Simulation summary

1. NbV3Ga2 (C2/m, no. 12): r2SCAN meta-GGA interband ε2 (0.5 eV) 74, interband ε2 (0.75 eV) 49, interband ε2 (1 eV) 43, interband ε2 (1.25 eV) 38, interband ε2 (1.5 eV) 30, interband ε2 (2 eV) 25
2. KB5O7(OH)2 (P21/c): r2SCAN meta-GGA mean Bader basin volume (K) 21.0 Å³, mean Bader basin volume (H) 2.1 Å³, mean Bader basin volume (B) 1.4 Å³, mean Bader basin volume (O) 16.3 Å³